DFT results

At the r²SCAN+rVV10 level, SrWO₄ (strontium tungsten oxide) (space group P2₁/c, #14) shows a ρ_calc of 6.37 g/cm^3, a ΔE vs. competing phases of 42 meV atom⁻¹ and a cohesive energy Ec of 6.50 eV per atom. When SrWO4 (scheelite, I41/a) is measured, the density is 6.35 g/cm³ (calculated from X-ray cell).

According to r2SCAN, Zr5InPb3 (space group P63/mcm) has a ρ_calc of 9.59 g/cm^3, a ΔE vs. competing phases of -17 meV atom⁻¹, a cohesive energy Ec of 4.78 eV per atom and a density of states at the Fermi level of 0.58 per eV per atom.

According to r²SCAN+rVV10, Nb₂MoO₆ (space group P2₁/c, #14) has a ρ_calc of 6.11 g/cm^3, a ΔE vs. competing phases of 34 meV atom⁻¹, a cohesive energy Ec of 6.68 eV per atom and a density of states at the Fermi level of 0.07 per eV per atom.

At the HSE06 level, NdTa3O9 (space group P21/m) shows a ρ_calc of 8.24 g/cm^3 and a ΔE vs. competing phases of -6 meV atom⁻¹.

According to r²SCAN+rVV10, La₂RhSi (space group Amm2, #38) has a ρ_calc of 6.87 g/cm^3, a ΔE vs. competing phases of 48 meV atom⁻¹, a cohesive energy Ec of 5.56 eV per atom and a density of states at the Fermi level of 1.01 per eV per atom.

At the r2SCAN level, Ti3SnC2 MAX phase (space group P63/mmc) shows a ρ_calc of 5.96 g/cm^3, a cohesive energy Ec of 6.30 eV per atom and a density of states at the Fermi level of 0.334 per eV per atom. In experiments on it, the density is 5.95 g/cm³ (theoretical density from lattice parameters).

According to r2SCAN, Ti₃Mn₂Rh (space group P3̄m1, #164) has a ρ_calc of 7.21 g/cm^3, a ΔE vs. competing phases of 30 meV atom⁻¹, a cohesive energy Ec of 4.73 eV per atom and a density of states at the Fermi level of 0.38 per eV per atom.

According to r2SCAN, Cu₃(PO₄)₂ (copper(II) orthophosphate) (space group P1̄, #2) has a ρ_calc of 4.44 g/cm^3, a ΔE vs. competing phases of -13 meV atom⁻¹ and a cohesive energy Ec of 4.84 eV per atom.

At the r2SCAN level, Zr₂SiAs₃ (space group P4̄m2, #115) shows a ρ_calc of 6.49 g/cm^3, a ΔE vs. competing phases of 32 meV atom⁻¹, a cohesive energy Ec of 5.00 eV per atom and a density of states at the Fermi level of 0.27 per eV per atom.

According to r2SCAN, Sr₂NbO₄Cl (space group Pbcm, #57) has a ρ_calc of 4.05 g/cm^3, a ΔE vs. competing phases of 20 meV atom⁻¹ and a cohesive energy Ec of 5.96 eV per atom.

At the r2SCAN level, Dy₄Se₇ (space group Pc, #7) shows a ρ_calc of 7.54 g/cm^3, a ΔE vs. competing phases of 41 meV atom⁻¹ and a density of states at the Fermi level of 0.06 per eV per atom.

According to r²SCAN+rVV10, CsPr2Ag3Te5 (space group Cmcm) has a ρ_calc of 6.45 g/cm^3 and a ΔE vs. competing phases of -12 meV atom⁻¹.

According to r2SCAN, Ca₄PtZn₃ (space group Pmm2, #25) has a ρ_calc of 4.54 g/cm^3, a ΔE vs. competing phases of 25 meV atom⁻¹, a cohesive energy Ec of 2.78 eV per atom and a density of states at the Fermi level of 0.66 per eV per atom.

According to r²SCAN+rVV10, La₂W₂O₉ (space group P1̄, #2) has a ρ_calc of 7.59 g/cm^3 and a cohesive energy Ec of 6.99 eV per atom.

According to r2SCAN, Mg7MoBe8Si16P32 (space group I-4) has a ρ_calc of 2.47 g/cm^3, a ΔE vs. competing phases of 89 meV atom⁻¹ and a cohesive energy Ec of 4.01 eV per atom.

According to r2SCAN, TaNbB (space group Cmcm, #63) has a ρ_calc of 11.53 g/cm^3, a ΔE vs. competing phases of 34 meV atom⁻¹, a cohesive energy Ec of 7.40 eV per atom and a density of states at the Fermi level of 0.50 per eV per atom.